Crystal & Case & Theory & Remark & Energy of removal at the most favourable site found, using surface ligands where any are needed [eV] \\
\hline
clean InP(110) surface after uptake of 16.3 O atoms/nm² & removal of one surface atom as In(g), surface unit cell of 1.47 nm² & r2SCAN+rVV10 & not checked against measurements; a rebuilt layer, which a real surface needn't reach; an upper bound & 7.22 \\
originally adsorbate-free NiSi(010) (space group setting Pnma, shortest cell edge b) after an uptake of 21.3 O atoms/nm² & removal of one surface atom as SiO(g), surface unit cell of 1.13 nm² & RPBE//r2SCAN+rVV10 & not checked against measurements; a rebuilt layer, which a real surface needn't reach; an upper bound; the starting surface has a lower form & 5.93 \\
restructured pre-fluorinated wurtzite ZnO(10-10) carrying F, following adsorption of 1.5 HF nm⁻² & removal of one surface atom as ZnF2(g), surface unit cell of 1.34 nm² & RPBE//r2SCAN+rVV10 & not checked against measurements; a rebuilt layer, which a real surface needn't reach; an upper bound & 1.40 \\
AlN(0001) with every outermost Al singly capped (OH:H2O = 3:1), after adsorptive uptake of 6.0 HF nm⁻² & removal of one surface atom as NH3(g), surface unit cell of 1.00 nm² & RPBE//r2SCAN+rVV10 & not checked against measurements; a rebuilt layer, which a real surface needn't reach; an upper bound; the polar slab has an unscreened field; the starting surface has a lower form & 0.08 \\
hexagonal 4H-SiC(11-20), initially bare, with O adsorbed at 14.9 per nm² & removal of one surface atom as SiO(g), surface unit cell of 1.07 nm² & rev-vdW-DF2//r2SCAN+rVV10 & not checked against measurements; a lower structure may exist; a rebuilt layer, which a real surface needn't reach; an upper bound & 6.48 \\
Ge(100)-(2×1) with one OH and one H on each dimer, all OH on the same side of the dimer row, after replacing 3.1 OH per nm² by F & removal of one surface atom as GeF2(g), surface unit cell of 1.28 nm² & RPBE//r2SCAN+rVV10 & not checked against measurements; an upper bound & 2.58 \\
initially bare Pd(111), after adsorbing 1.3 Br per nm² & removal of one surface atom as Pd(g), 0.79 nm² cell & RPBE//r2SCAN+rVV10 & not checked against measurements; an upper bound; its electronic state is in doubt; r2SCAN+rVV10's magnetism here may be an artefact & 3.81 \\
surface-fluorinated rutile-type GeO2(110) with initial F densities of 5.6 nm⁻² (terminal) and 5.6 nm⁻² (bridging), after HF adsorption to 7.5 nm⁻² & removal of one surface atom as GeF4(g), surface unit cell of 1.07 nm² & HSE06//r2SCAN+rVV10 & not checked against measurements; a rebuilt layer, which a real surface needn't reach; an upper bound; sensitive to the slab's thickness & 0.11 \\
clean GaAs(110) surface after uptake of 8.9 F atoms/nm² & removal of one surface atom as GaF2(g), surface unit cell of 1.35 nm² & r2SCAN+rVV10 & not checked against measurements; a rebuilt layer, which a real surface needn't reach; an upper bound & 3.97 \\
initially bare anatase TiO2(001), after adsorbing 7.0 HBr per nm² & removal of one surface atom as H2O(g), 1.28 nm² cell & rev-vdW-DF2//r2SCAN+rVV10 & not checked against measurements; a rebuilt layer, which a real surface needn't reach; an upper bound; the starting surface has a lower form & 1.00 \\
partially I-substituted Si(110):H (one H per top Si atom, 7.2 H nm⁻² exchanged for I) & removal of one surface atom as SiI2(g), surface unit cell of 1.25 nm² & rev-vdW-DF2//r2SCAN+rVV10 & not checked against measurements; a rebuilt layer, which a real surface needn't reach; an upper bound & 3.61 \\
W(110)-(2×1)-O (0.5 ML, threefold hollow sites) after adsorption of 14.2 Cl atoms/nm² & removal of one surface atom as WCl3(g), surface unit cell of 1.13 nm² & rev-vdW-DF2//r2SCAN+rVV10 & not checked against measurements; a rebuilt layer, which a real surface needn't reach; an upper bound & 2.80 \\
diamond(111), with one H on each top C atom, after replacing 18.3 H per nm² by F & removal of one surface atom as CF2(g), surface unit cell of 0.88 nm² & r2SCAN+rVV10 & not checked against measurements; an upper bound & 7.98 \\
I/Ru(10-10) with 8.7 I atoms nm⁻² adsorbed on the originally clean surface & removal of one surface atom as RuI3(g), surface unit cell of 0.92 nm² & r2SCAN+rVV10 & not checked against measurements; an upper bound; its electronic state is in doubt; r2SCAN+rVV10's magnetism here may be an artefact & 6.20 \\
clean ZrN(100) surface after uptake of 7.2 F atoms/nm² & removal of one surface atom as ZrF(g), surface unit cell of 0.84 nm² & RPBE//r2SCAN+rVV10 & not checked against measurements; an upper bound & 6.61 \\
initially bare Mo(100), after adsorbing 5.1 Br per nm² & removal of one surface atom as Mo(g), 0.79 nm² cell & rev-vdW-DF2//r2SCAN+rVV10 & not checked against measurements; an upper bound; r2SCAN+rVV10's magnetism here may be an artefact & 7.06 \\